Calculated properties

crystal, case, functional, remark, binding energy Eb of the oxygen 1s level with respect to the vacuum level of the surface without adsorbates (calibrated to one measured line) [eV], oxygen 1s core-electron binding energy shift (ΔCEBE) from the same level in the substrate [eV]
pristine (001) facet of m-HfO2, "O atom (in C6H15O3Si; bonded to C and Si, and to Hf of the surface; O-C 1.49 Å, O-Si 1.70 Å, O-surface Hf 2.26 Å) of reacted Si(OEt)4 (split into C6H15O3Si (on Hf and O) and C2H5O (on Hf)), θ = 0.95 nm⁻²", HSE06 ΔSCF on r²SCAN+rVV10 geometries, "its lab check passed, but had no case like this; the surface is metastable, as it has a lower form; other products may be lower", 539.47, 3.42